Simulation summary

Sr2Pd2Ag (P4/mbm), Pd-site Zn, 1 out of 12 by HSE06 hybrid DFT -> density of states within about 0.4 eV of the Fermi energy 0.369 states/eV per atom
NbW3Mo8 (Cmmm) by MACE-MPA-0 (machine-learned potential) -> shear modulus (VRH average) 121.7 GPa, VRH-averaged elastic modulus E 324.0 GPa, Poisson's ratio (Voigt–Reuss–Hill average) 0.331
ordered Si0.5Ge0.5C (Pmn21) by HSE06 hybrid DFT -> computed electronic band gap 2.8 eV
Al5N3As2 (C2) by r2SCAN meta-GGA -> V/N 14 Å³ per atom
La2Pd4GeAs3 (C222), As-site P (5-fold site), 1 out of 9 by r2SCAN meta-GGA -> substitutional energy -0.2 eV
Cd2SeTe (P3m1), Bi substituting for Cd (next to 1 Se and 3 Te), 1 in 16 by BLYP (remark: doubtful: it includes the strain energy of another functional's geometry) -> substitutional energy 1.9 eV
AlBN2 (P-4m2), neutral Al monovacancy, calculated in a cell of 32 atoms by WC (remark: doubtful) -> total magnetic moment per cell 0.499 μB, highest spin magnetic moment among all atomic sites 0.152 μB
TlCl (Fm-3m), (001) surface, 15.8 Å film by DFT-LDA -> CBM depth below vacuum 3.3 eV
V9W (P21/m), (100) surface, 14.0 Å film by HSE06 hybrid DFT -> work function φ 3.8 eV
ordered LaP0.2Sb0.8 (I4/mmm) by HSEsol -> density of states within about 0.2 eV of the Fermi energy 0.061 states/eV per atom
CoPt4Ni2Cu (P4mm) by r2SCAN meta-GGA (remark: doubtful: it includes the strain energy of another functional's geometry) -> enthalpy of formation -0.1 eV atom⁻¹
NbMoPt2Al4 (Pmm2) by HSE06 hybrid DFT -> density of states within about 0.4 eV of the Fermi energy 0.462 states/eV per atom